{"compound": "non-crystalline InGaZnO4", "system": "O atom (bonded to 1 Ga and 2 Zn; to 1 Ga and 3 Zn without the defect; 3.01 Å from the defect) at interstitial H (charge +1; as a hydroxyl; nearest metals Ga at 2.3 Å, Zn at 2.4 Å, Zn at 2.6 Å, In at 2.8 Å and In at 2.8 Å)", "method": "r²SCAN", "remark": "such values missed their lab check; a learned potential made the glass; includes a lasting rearrangement of the glass", "oxygen-17 quadrupolar coupling C_Q [MHz]": 5.31, "asymmetry ηQ of the quadrupole coupling tensor": 0.86}